First-principles data

Formula & Case & Functional & Remark & Result \\
\hline
asymmetric 48.6° grain boundary (2 -5 0)/(-14 -1 8) (Σ87) in CsCl-type NiAl & - & PBEsol + Landauer transport & the same calculation in r2SCAN missed its lab check on pure metals' clean boundaries & specific resistance 0.684 fΩ m²; mean electron reflection probability (incident from the (2 -5 0) grain) 40.6 %; mean electron reflection probability (incident from the (-14 -1 8) grain) 41.5 %; Landauer conductance per area 0.5998 ×10¹⁵ S/m² \\
(21-32) twin-matrix interface in HCP zirconium & - & r2SCAN + Landauer transport & this method missed its lab check & specific resistance 3.02 fΩ m²; mean electron reflection probability 60.1 %; Landauer conductance per area 0.1991 ×10¹⁵ S/m² \\
(30-32) twin–matrix interface in TaN (structure type WC) & - & LDA + Landauer transport & the same calculation in r2SCAN missed its lab check on pure metals' clean boundaries; a lower structure may exist; sensitive to the cell, as the crystal has few channels; its magnetic state is unsure & specific resistance 87.7 fΩ m²; mean electron reflection probability 79.4 %; Landauer conductance per area 0.009052 ×10¹⁵ S/m² \\
bcc-W(110)/TaN/bcc-W(110) with a roughly 5 Å melt-quenched TaN layer & mean of 3 small samples, listed from the bottom up, close-packed rows parallel & r2SCAN + Landauer transport & this method missed its lab check on sharp joins of pure metals; a learned potential made the glass; the film has reacted with the leads & specific resistance 3.30 fΩ m² \\
bcc Mo(110) / fluorite AuAl2(110) junction & bottom → top, 4:1 surface cells, ε_max = 2.4%, close-packed rows ∥ & PBEsol + SOC + Landauer transport & the same calculation in r2SCAN missed its lab check on sharp joins of pure metals; an idealized interface & specific resistance 2.33 fΩ m²; mean electron reflection probability (incident from the lower Mo) 77.2 %; mean electron reflection probability (incident from the upper AuAl2) 55.1 %; Landauer conductance per area 0.2834 ×10¹⁵ S/m² \\
Mo substituting for Si at the asymmetric 60° grain boundary (-9 3 4)/(-5 -1 20) in C11b MoSi2 & lowest arrangement found, 3.32 antisite atoms per nm² & LAK + Landauer transport & the same calculation in r2SCAN missed its lab check on pure metals' clean boundaries; sensitive to the cell, as the crystal has few channels; may not be converged & specific resistance 33.7 fΩ m²; mean electron reflection probability (incident from the (-9 3 4) grain) 77.7 %; mean electron reflection probability (incident from the (-5 -1 20) grain) 80.5 %; Landauer conductance per area 0.02351 ×10¹⁵ S/m² \\
bcc W(110)/Si/bcc W(110) junction with 7 Si atoms per nm² & bottom layer named first, in-plane close-packed directions parallel & PBEsol + SOC + Landauer transport & the same calculation in r2SCAN missed its lab check on sharp joins of pure metals; an idealized interface; a lower structure may exist & specific resistance 1.74 fΩ m²; mean electron reflection probability 56.4 %; Landauer conductance per area 0.3253 ×10¹⁵ S/m² \\
contact between (111)-oriented fcc Cu and (0001)-oriented hcp Ru & listed from the bottom up, coherent, strained by up to 3.5%, close-packed rows parallel & r2SCAN + Landauer transport & this method missed its lab check; an idealized interface & specific resistance 1.12 fΩ m²; mean electron reflection probability (incident from the lower Cu) 51.5 %; mean electron reflection probability (incident from the upper Ru) 69.0 %; Landauer conductance per area 0.5365 ×10¹⁵ S/m² \\
Σ5 (11 7 0)/(13 1 0)[001] asymmetric tilt grain boundary in bcc Mo & - & LAK + Landauer transport & the same calculation in r2SCAN missed its lab check & specific resistance 0.928 fΩ m²; mean electron reflection probability (incident from the (11 7 0) grain) 51.2 %; mean electron reflection probability (incident from the (13 1 0) grain) 53.1 %; Landauer conductance per area 0.5617 ×10¹⁵ S/m² \\
the fcc Cu(001) / Al-terminated L12 Al3Sc(001) junction & listed from the bottom up, matched at 13:5 surface cells, strained by up to 0.1%, each crystal's close-packed rows turned from the last one's by 15° & LAK + Landauer transport & the same calculation in r2SCAN missed its lab check on sharp joins of pure metals; an idealized interface & specific resistance 1.76 fΩ m²; mean electron reflection probability (incident from the lower Cu) 70.5 %; mean electron reflection probability (incident from the upper Al3Sc) 43.6 %; Landauer conductance per area 0.3245 ×10¹⁵ S/m² \\
hcp Ru(0001) / Ti-terminated C49 TiSi2(010) junction & layers listed bottom to top, 12:6 commensurate supercell, up to 1.8% strain, close-packed directions misaligned by 14° between successive crystals & r2SCAN + Landauer transport & this method missed its lab check on sharp joins of pure metals; an idealized interface & specific resistance 7.02 fΩ m²; mean electron reflection probability (incident from the lower Ru) 93.8 %; mean electron reflection probability (incident from the upper TiSi2) 52.1 %; Landauer conductance per area 0.1039 ×10¹⁵ S/m² \\
junction of two fcc Cu(001) electrodes with 7 N atoms per nm² between them & bottom layer named first, in-plane close-packed directions parallel & PBEsol + Landauer transport & the same calculation in r2SCAN missed its lab check on sharp joins of pure metals; an idealized interface & specific resistance 1.08 fΩ m²; mean electron reflection probability 54.5 %; Landauer conductance per area 0.5062 ×10¹⁵ S/m² \\
body-centred cubic Mo(110) contact with a 7-atomic-layer rocksalt-structure TaN(111) interlayer, N-terminated & layers named in order from the bottom, domain matching 6:5:6 in surface cells, strain within 0.9%, close-packed rows offset in azimuth by 19° then 19° relative to the preceding layer & PBEsol + Landauer transport & the same calculation in r2SCAN missed its lab check on sharp joins of pure metals; an idealized interface & specific resistance 2.83 fΩ m²; mean electron reflection probability 77.6 %; Landauer conductance per area 0.2741 ×10¹⁵ S/m² \\
junction of two fcc Ir(001) electrodes with 6.8 N atoms per nm² between them & bottom layer named first, in-plane close-packed directions parallel & PBEsol + SOC + Landauer transport & the same calculation in r2SCAN missed its lab check on sharp joins of pure metals; an idealized interface & specific resistance 0.585 fΩ m²; mean electron reflection probability 53.1 %; Landauer conductance per area 0.9087 ×10¹⁵ S/m² \\
the asymmetric 77° grain boundary (1 0 0)/(3 -2 6) in MnP-type NiSi & - & PBEsol + Landauer transport & the same calculation in r2SCAN missed its lab check on pure metals' clean boundaries; a form of nearly equal energy has another resistance; may not be converged & specific resistance 2.25 fΩ m²; mean electron reflection probability (incident from the (1 0 0) grain) 60.2 %; mean electron reflection probability (incident from the (3 -2 6) grain) 55.7 %; Landauer conductance per area 0.2574 ×10¹⁵ S/m² \\
(30-37) symmetric tilt grain boundary about the [1-210] axis in hcp Ru & - & r2SCAN + Landauer transport & this method missed its lab check; may not be converged & specific resistance 0.584 fΩ m²; mean electron reflection probability 50.5 %; Landauer conductance per area 0.8658 ×10¹⁵ S/m² \\